First-principles data

* the gas-phase reaction Ru(dmbd)(CO)2 + Si(CH3)(OSiH3)3 → Ru(Si(OSiH3)3)(dmbd)(CH3)(CO)2, second reactant: a molecular model of a methyl; surface modeled: a low-k organosilicate; dmbd: 2,3-dimethylbutadiene: transition-state theory with Eckart tunneling on ωB97M-V//ωB97X-D3(BJ) (remark: not checked against measurements; the pair has a much lower bound form, so the molecule may stay on the site instead; part of the path wasn't followed, so the barrier may be higher) log10 of the rate constant in cm³ molecule⁻¹ s⁻¹ (100 °C, high-pressure limit) -22.4, log10 of the rate constant in cm³ molecule⁻¹ s⁻¹ (200 °C, high-pressure limit) -21.4, log10 of the rate constant in cm³ molecule⁻¹ s⁻¹ (300 °C, high-pressure limit) -20.8, log10 of the rate constant in cm³ molecule⁻¹ s⁻¹ (400 °C, high-pressure limit) -20.2
* gas-phase reaction HfCl2I2 + HI → HfClI3 + HCl: transition-state theory with Eckart tunneling on PW6B95-D3(BJ)//ωB97X-D3(BJ) (remark: the same calculation in ωB97M-V missed its lab check on rates) log10 of the rate constant in cm³ molecule⁻¹ s⁻¹ (100 °C, high-pressure limit) -18.4, log10 of the rate constant in cm³ molecule⁻¹ s⁻¹ (200 °C, high-pressure limit) -17.3, log10 of the rate constant in cm³ molecule⁻¹ s⁻¹ (300 °C, high-pressure limit) -16.6, log10 of the rate constant in cm³ molecule⁻¹ s⁻¹ (400 °C, high-pressure limit) -16.0
* gas-phase ligand exchange Cu(P(CH3)3)Cp + Al(CH3)3 → Cu(P(CH3)3)(CH3) + Al(CH3)2Cp: transition-state theory with Eckart tunneling on r2SCAN-D4//ωB97X-D3(BJ) (remark: not checked against measurements; in ωB97M-V at 300 °C it's limited by the products' separation, so only an upper bound; overstated, as the saddle lies below the reactants) log10 of the rate constant in cm³ molecule⁻¹ s⁻¹ (100 °C, high-pressure limit) -18.7, log10 of the rate constant in cm³ molecule⁻¹ s⁻¹ (200 °C, high-pressure limit) -16.7, log10 of the rate constant in cm³ molecule⁻¹ s⁻¹ (300 °C, high-pressure limit) -15.4, log10 of the rate constant in cm³ molecule⁻¹ s⁻¹ (400 °C, high-pressure limit) -14.6
* gas-phase ligand exchange via proton transfer RuF5 + CH3CH(CH3)OH → Ru(CH3CH(CH3)O)F4 + HF: transition-state theory with Eckart tunneling on r2SCAN-D4//ωB97X-D3(BJ) (remark: the same calculation in ωB97M-V missed its lab check on rates; in ωB97M-V at 300 °C it's limited by collisions, so only an upper bound; overstated, as the saddle lies below the reactants) log10 of the rate constant in cm³ molecule⁻¹ s⁻¹ (100 °C, high-pressure limit) -9.5, log10 of the rate constant in cm³ molecule⁻¹ s⁻¹ (200 °C, high-pressure limit) -9.4, log10 of the rate constant in cm³ molecule⁻¹ s⁻¹ (300 °C, high-pressure limit) -9.4, log10 of the rate constant in cm³ molecule⁻¹ s⁻¹ (400 °C, high-pressure limit) -9.4
* the gas-phase ligand exchange Ta((CH3)3CN)(N(CH3)2)3 + SiH(CH3)3 → TaH((CH3)3CN)(N(CH3)2)2 + Si(CH3)3(N(CH3)2): transition-state theory with Eckart tunneling on PBE0-D3(BJ)//ωB97X-D3(BJ) (remark: not checked against measurements) log10 of the rate constant in cm³ molecule⁻¹ s⁻¹ (100 °C, high-pressure limit) -23.4, log10 of the rate constant in cm³ molecule⁻¹ s⁻¹ (200 °C, high-pressure limit) -22.1, log10 of the rate constant in cm³ molecule⁻¹ s⁻¹ (300 °C, high-pressure limit) -21.1, log10 of the rate constant in cm³ molecule⁻¹ s⁻¹ (400 °C, high-pressure limit) -20.4
* gas-phase insertion reaction of SiF2 with SiCl(CH3)3 giving CH3SiCl(CH3)SiF2CH3: transition-state theory with Eckart tunneling on ωB97M-V//ωB97X-D3(BJ) (remark: this method missed its lab check on rates; may be far slower at low pressure) log10 of the rate constant in cm³ molecule⁻¹ s⁻¹ (100 °C, high-pressure limit) -36.9, log10 of the rate constant in cm³ molecule⁻¹ s⁻¹ (200 °C, high-pressure limit) -32.3, log10 of the rate constant in cm³ molecule⁻¹ s⁻¹ (300 °C, high-pressure limit) -29.2, log10 of the rate constant in cm³ molecule⁻¹ s⁻¹ (400 °C, high-pressure limit) -27.0
* reaction IrCl3(g) + SiH3N(CH3)2(g) → Ir(N(CH3)2)Cl2(g) + SiH3Cl(g) (ligand exchange): transition-state theory with Eckart tunneling on PBE0-D3(BJ)//ωB97X-D3(BJ) (remark: not checked against measurements; needs a change of spin, so may be far slower; overstated, as the saddle lies below the reactants; strong spin-orbit coupling is left out) log10 of the rate constant in cm³ molecule⁻¹ s⁻¹ (100 °C, triplet path, high-pressure limit) -9.5, log10 of the rate constant in cm³ molecule⁻¹ s⁻¹ (200 °C, triplet path, high-pressure limit) -9.5, log10 of the rate constant in cm³ molecule⁻¹ s⁻¹ (300 °C, triplet path, high-pressure limit) -9.8, log10 of the rate constant in cm³ molecule⁻¹ s⁻¹ (400 °C, triplet path, high-pressure limit) -10.6
* exchange reaction SiH(CH3)3(g) + SiCl(CH3)3(g) → SiHCl(CH3)2(g) + Si(CH3)4(g): transition-state theory with Eckart tunneling on PBE0-D3(BJ)//ωB97X-D3(BJ) (remark: not checked against measurements) log10 of the rate constant in cm³ molecule⁻¹ s⁻¹ (100 °C, high-pressure limit) -45.6, log10 of the rate constant in cm³ molecule⁻¹ s⁻¹ (200 °C, high-pressure limit) -39.2, log10 of the rate constant in cm³ molecule⁻¹ s⁻¹ (300 °C, high-pressure limit) -35.0, log10 of the rate constant in cm³ molecule⁻¹ s⁻¹ (400 °C, high-pressure limit) -32.0
* gas-phase reaction Ta(NH2)I4 + NH3 → Ta(NH2)2I3 + HI: transition-state theory with Eckart tunneling on CCSD(T)//ωB97X-D3(BJ) (remark: the same calculation in ωB97M-V missed its lab check on rates; its basis overbinds saddles with such heavy atoms, so the barrier is probably too low) log10 of the rate constant in cm³ molecule⁻¹ s⁻¹ (100 °C, high-pressure limit) -17.2, log10 of the rate constant in cm³ molecule⁻¹ s⁻¹ (200 °C, high-pressure limit) -16.4, log10 of the rate constant in cm³ molecule⁻¹ s⁻¹ (300 °C, high-pressure limit) -15.8, log10 of the rate constant in cm³ molecule⁻¹ s⁻¹ (400 °C, high-pressure limit) -15.4
* gas-phase reaction TaBr4I + HI → TaBr3I2 + HBr: transition-state theory with Eckart tunneling on CCSD(T)//ωB97X-D3(BJ) (remark: the same calculation in ωB97M-V missed its lab check on rates; its basis overbinds saddles with such heavy atoms, so the barrier is probably too low) log10 of the rate constant in cm³ molecule⁻¹ s⁻¹ (100 °C, high-pressure limit) -16.4, log10 of the rate constant in cm³ molecule⁻¹ s⁻¹ (200 °C, high-pressure limit) -15.9, log10 of the rate constant in cm³ molecule⁻¹ s⁻¹ (300 °C, high-pressure limit) -15.5, log10 of the rate constant in cm³ molecule⁻¹ s⁻¹ (400 °C, high-pressure limit) -15.2
* exchange reaction CrO2Cl2(g) + SiH2I2(g) → CrO2ClI(g) + SiH2ClI(g): transition-state theory with Eckart tunneling on CCSD(T)//ωB97X-D3(BJ) (remark: not checked against measurements; its basis overbinds saddles with such heavy atoms, so the barrier is probably too low) log10 of the rate constant in cm³ molecule⁻¹ s⁻¹ (100 °C, high-pressure limit) -28.2, log10 of the rate constant in cm³ molecule⁻¹ s⁻¹ (200 °C, high-pressure limit) -25.5, log10 of the rate constant in cm³ molecule⁻¹ s⁻¹ (300 °C, high-pressure limit) -23.7, log10 of the rate constant in cm³ molecule⁻¹ s⁻¹ (400 °C, high-pressure limit) -22.4
* gas-phase silylation reaction MoO2Br2 + Si2Cl6 → MoO2(SiCl3)Br + SiBrCl3: transition-state theory with Eckart tunneling on r2SCAN-D4//ωB97X-D3(BJ) (remark: not checked against measurements) log10 of the rate constant in cm³ molecule⁻¹ s⁻¹ (100 °C, high-pressure limit) -48.9, log10 of the rate constant in cm³ molecule⁻¹ s⁻¹ (200 °C, high-pressure limit) -42.0, log10 of the rate constant in cm³ molecule⁻¹ s⁻¹ (300 °C, high-pressure limit) -37.4, log10 of the rate constant in cm³ molecule⁻¹ s⁻¹ (400 °C, high-pressure limit) -34.2
* exchange reaction SiH2ICH2CH3(g) + Zn(C2H5)2(g) → SiH2(CH2CH3)2(g) + Zn(C2H5)I(g): transition-state theory with Eckart tunneling on ωB97M-V//ωB97X-D3(BJ) (remark: not checked against measurements) log10 of the rate constant in cm³ molecule⁻¹ s⁻¹ (100 °C, high-pressure limit) -28.0, log10 of the rate constant in cm³ molecule⁻¹ s⁻¹ (200 °C, high-pressure limit) -25.5, log10 of the rate constant in cm³ molecule⁻¹ s⁻¹ (300 °C, high-pressure limit) -23.9, log10 of the rate constant in cm³ molecule⁻¹ s⁻¹ (400 °C, high-pressure limit) -22.7
* gas-phase abstraction reaction of Nb(CH3O)5 with NH2 to give Nb(CH3O)4(HCHO) and NH3: transition-state theory with Eckart tunneling on PW6B95-D3(BJ)//ωB97X-D3(BJ) (remark: not checked against measurements; overstated, as the saddle lies below the reactants) log10 of the rate constant in cm³ molecule⁻¹ s⁻¹ (100 °C, high-pressure limit) -11.2, log10 of the rate constant in cm³ molecule⁻¹ s⁻¹ (200 °C, high-pressure limit) -11.8, log10 of the rate constant in cm³ molecule⁻¹ s⁻¹ (300 °C, high-pressure limit) -12.1, log10 of the rate constant in cm³ molecule⁻¹ s⁻¹ (400 °C, high-pressure limit) -12.3
* gas-phase reaction SiCl(CH3)2(NH2) + NH3 → SiCl(CH3)(NH2)2 + CH4: transition-state theory with Eckart tunneling on CCSD(T)//ωB97X-D3(BJ) (remark: the same calculation in ωB97M-V missed its lab check on rates) log10 of the rate constant in cm³ molecule⁻¹ s⁻¹ (100 °C, high-pressure limit) -38.7, log10 of the rate constant in cm³ molecule⁻¹ s⁻¹ (200 °C, high-pressure limit) -33.6, log10 of the rate constant in cm³ molecule⁻¹ s⁻¹ (300 °C, high-pressure limit) -30.2, log10 of the rate constant in cm³ molecule⁻¹ s⁻¹ (400 °C, high-pressure limit) -27.7
* gas-phase abstraction Al(CH3CH(CH3)O)(CH3)2 + O -> Al(CH3CH(CH2)O)(CH3)2 + OH: transition-state theory with Eckart tunneling on PW6B95-D3(BJ)//ωB97X-D3(BJ) (remark: in ωB97M-V at 300 °C it's limited by collisions, so only an upper bound; overstated, as the saddle lies below the reactants; the pair may be trapped as a complex) log10 of the rate constant in cm³ molecule⁻¹ s⁻¹ (100 °C, high-pressure limit) -9.3, log10 of the rate constant in cm³ molecule⁻¹ s⁻¹ (200 °C, high-pressure limit) -9.2, log10 of the rate constant in cm³ molecule⁻¹ s⁻¹ (300 °C, high-pressure limit) -9.2, log10 of the rate constant in cm³ molecule⁻¹ s⁻¹ (400 °C, high-pressure limit) -9.1